{"compound": "amorphous SiO2 with 4.1 OH per nm²", "system": "tetrakis(dimethylamido)hafnium adsorbed on a full inhibitor layer of bis(dimethylamino)dimethylsilane (bound by SiMe2(NMe2)2 + H* → SiC4H12N* + C2H7N; 2.1 per nm²), 1.45 nm² cell", "method": "r²SCAN+rVV10", "remark": "one patch of a glass that a learned potential made; the slab has a lower form", "nearest molecule-to-inhibitor H-H distance [Å]": 2.24, "precursor Hf height above the top non-hydrogen atom of the undisturbed layer [Å]": 2.2, "Q_Bader(adsorbate) [e]": 0.00}
{"compound": "Si", "space_group": "Fd-3m", "system": "ordered alloy with Pb substituting for 1 of 16 Si atoms, F-43m Si₁₅Pb cell, zero net charge, (111)[11-2] shear deformation with all other strains free to relax", "method": "r²SCAN", "strain energy at 1.4% shear strain [meV/atom]": 0.7, "strain energy at 3.5% shear strain [meV/atom]": 4.3, "strain energy at 7% shear strain [meV/atom]": 16.4, "strain energy at 10.5% shear strain [meV/atom]": 35.2, "strain energy at 14% shear strain [meV/atom]": 59.3, "strain energy at 17.5% shear strain [meV/atom]": 87.3}
{"compound": "a-InGaZnO₄", "system": "Zn atom (bonded to 5 O; 2.37 Å from the defect) at interstitial H (charge -1; as H on metal; nearest metals Zn at 1.7 Å, In at 1.9 Å, Zn at 2.4 Å, In at 3.1 Å and Ga at 3.5 Å)", "method": "LAK on r²SCAN geometries", "remark": "such values missed their lab check; a learned potential made the glass; usually not the lowest form at this charge", "QCC C_Q for Zn-67 [MHz]": -12.3}
{"compound": "clean Ru(0001)", "system": "reaction MoCl5 → MoCl5* (between the inhibitors) at a full inhibitor layer of acetylacetone (enol) (bound by Hacac → C5H7O2* + ½ H2; 2.5 per nm²), lateral cell area 1.57 nm², under 10 Pa of gas", "method": "transition-state theory on optB88-vdW//r²SCAN+rVV10", "remark": "not checked against measurements; from a constrained structure, not a true saddle; the adsorbed precursor is ionized, so this holds only at about one per cell; the inhibitors move aside, over an unknown barrier; the top may be a constrained point on the way into the layer; with estimated vibrations", "base-10 logarithm of the unimolecular rate constant from the adsorbed state in s⁻¹ at 400 °C": 6.6}
{"compound": "CF₂ adsorbed on an amorphous HfO₂ surface carrying 6.7 F per nm²", "system": "coverage 0.84 per nm², reacted: split into CF (on Hf and O) and F (on Hf), 1 C-F bond opened", "method": "ωB97M-V//r²SCAN+rVV10", "remark": "not checked against measurements; one small patch, and a learned potential made the glass; the surface is metastable, as it has a lower form; other products may be lower", "energy change on reactive adsorption of the gas-phase molecule (negative if exothermic) [eV]": -1.65}